Calculations on the (11-20) surface of In5P3As2 (R-3m) (3.9 Å film) with r²SCAN yield a work function of 4.66 eV. Calculations on Nb5Cu (P4/mmm) with r²SCAN+SOC yield a calculated band gap of 0.00 eV. With SOGGA, we obtain for a (11-20)-oriented surface of CaPb2Te3 (P-3m1) (11.3 Å film) a surface energy of 0.53 J/m2. Calculations on Tl2PdClBr3 (Amm2) with mBEEF yield a calculated band gap of 1.50 eV. With r²SCAN, we obtain for a neutral Y antisite on the Sc site (Y_Sc) in YScO2 (R-3m) (28-atom cell) a mean outward shift of the defect site's first shell of neighbours of 0.132 Å and a largest shift of a host atom of 0.132 Å. Calculations on a neutral Al antisite on the Cu site (Al_Cu) (next to 8 Al and 3 Cu) in Ni2Cu4Al9 (P-3m1) (45-atom cell, from the pure elements) with LDA (remark: doubtful: it includes the strain energy of another functional's geometry) yield a formation energy of 1.90 eV. With r²SCAN+rVV10, we obtain for a (110)-oriented surface of Ti3FeIr2 (P4/mmm) (4.1 Å film) a calculated band gap of 0.00 eV. Calculations on Sn substituting for Se in chalcopyrite CuAlSe2 (I-42d) (1 in 16) with HLE16 yield a net spin moment of the cell of 1.996 μB and a largest spin moment on one atom of 0.674 μB. With r²SCAN, we obtain for A-type Y2O3 a lattice constant a of 3.656 Å and a lattice constant c of 5.848 Å. Calculations on a 2D slab of InGaSSe with HSE (remark: doubtful) yield an ionization energy of 6.57 eV. Calculations on Ru6Pt (C2/m) with PET-OMAD-S (machine-learned potential) yield a formation energy of 0.09 eV/atom. With vdW-DF-C09, we obtain for a (110)-oriented surface of Ir2ZnGa (P4/mmm) (12.7 Å film) (remark: doubtful: it includes the strain energy of another functional's geometry) a surface energy of 2.49 J/m2. With GAM, we obtain for the (010) surface of MgGa2GeO6 (C2/c) (10.4 Å film) (remark: doubtful: it includes the strain energy of another functional's geometry) a surface energy of 1.03 J/m2. Calculations on HfRuPtSi2 (I-4m2) with PET-OMat-S (machine-learned potential) yield a bulk modulus of 197 GPa. With optPBE-vdW, we obtain for a neutral V-on-Pt antisite (site 5 of 5) in TaVPt14 (P4/mmm) (32-atom cell) a density of states within about 0.4 eV of the Fermi level of 0.898 states/eV per atom, a spin polarisation near the Fermi level of 7.80 % and a largest spin moment on one atom of 0.563 μB. With BEEF-vdW, we obtain for a (0001) slab of Ti6Bi2N (about 14 Å thick (on the ordered crystal's own axes), with As for the outermost Bi) (remark: doubtful) a work function of 4.11 eV.